DFT results

trigonal Ba₂NiTeO₆ (P3̄m1) | r2SCAN+U | formation energy -2.21 eV per atom
orthorhombic CsCuO₂ (Cmcm), temperature: 600, bands: hse06, carriers: holes, doping: 19 | strained cells' levels (r2SCAN, without spin-orbit coupling) | holes' deformation potential 1.0 eV
orthorhombic KCuS (Pnma) | r2SCAN+rVV10 | shear modulus 4 GPa | Young's modulus 12 GPa
cubic ScZrTc₄ (F4̄3m), spin-orbit: if heavy | r²SCAN | logarithmic mean energy of the phonons that couple 13.1 meV | London penetration depth without defects in r2SCAN, with any correction for spin-orbit coupling 60 nm | coherence length without defects in r2SCAN, with any correction for spin-orbit coupling 8 nm | spread of the superconducting gap over the Fermi surface in r2SCAN, with any correction for spin-orbit coupling 27 % | product of λ and the phonons' mean square energy in r2SCAN, with any correction for spin-orbit coupling 439 meV²
cubic Cs₂HgPdF₆ (Fm3̄m) | HSE | theoretical least direct gap 2.79 eV
monoclinic YThB₅ (C2/c) | r²SCAN | density 6.79 g/cm³ | energy above competing phases 33 meV/atom | cohesive energy 6.45 eV/atom | states at Fermi level 0.23 per eV per atom
cubic MnFe₂ (Fd3̄m), j: 0.6, double counting: fixed, bands: r2scan, kelvin: 600 | r2SCAN+DMFT at 600 K with J = 0.6 eV and a fixed double counting, paramagnetic, with an assumed rate for phonons | paramagnet's resistivity at 600 K by DMFT 78 μΩ cm | paramagnet's Seebeck coefficient at 600 K by DMFT -11 μV/K
ErHg2 (P6/mmm) | r²SCAN | bulk modulus 77 GPa
rhombohedral Be₃V₂O₈ (R3), (0001)-oriented surface | r²SCAN (remark: may be polar) | surface energy 0.95 J/m²
trigonal LiGa₂Ge₂ (P3m1) | a learned potential, on a structure that the potential relaxed and DFT didn't | volume by a learned potential, on a structure that it relaxed and DFT didn't 19.64 Å³ per atom | formation energy by a learned potential, on a structure that it relaxed and DFT didn't -0.112 eV per atom | energy above rivals by a learned potential, on a structure that it relaxed and DFT didn't 72 meV per atom
tetragonal CoMnSe₂ (I4̄2d) | HSEsol | theoretical band gap 2.25 eV
trigonal PbBi₄Se (P3m1) | r2SCAN+rVV10 | formation energy -0.16 eV per atom